With transition-state theory on r²SCAN+rVV10 (no better than guessing on published processes), we obtain for the initial uptake of tricarbonyl(trimethylenemethane)ruthenium after the inhibitor CF3COOH (100 Pa; a layer with a one-molecule gap in each cell wherever it stays) on bare Ru(0001) vs. methylated amorphous SiO2 standing in for SiOCH, σ(Si-CH3) = 2.8 nm⁻², σ(OH) = 1.4 nm⁻² (at 10 Pa precursor) (remark: this method missed its lab check on sticking probabilities; first steps on ideal surfaces, not a film's selectivity; one patch of a glass that a learned potential made; the slab may have a lower form; this approach missed its lab check on selectivity) a lg of the substrate-to-substrate uptake rate ratio, Ru(0001) divided by SiOCH, T = 150 °C of -14.9.